Calculated properties

amorphous SiO₂ with 4.1 OH per 100 Å² of surface, reaction Mo(cht)(CO)3 → Mo(cht)(CO)2* + CO (Mo(cht)(CO)3 = tricarbonyl(cycloheptatriene)molybdenum) at a full inhibitor layer of trimethoxy(propyl)silane (bound by Si(nPr)(OMe)3 + H* → SiC5H13O2* + CH4O; 2.8 per nm²), 1.45 nm² cell | ωB97M-V//r²SCAN+rVV10 (remark: not checked against measurements; a structure isn't fully relaxed; from a constrained structure, not a true saddle; one patch of a glass that a learned potential made; the slab has a lower form) | ΔETS (vs. separated reactants) 3.70 eV | ETS − EIS, with the adsorbed state as initial state (IS) 4.34 eV | transition-state energy difference between the inhibited and uninhibited surfaces (inhibited − uninhibited, each at its best site) 3.34 eV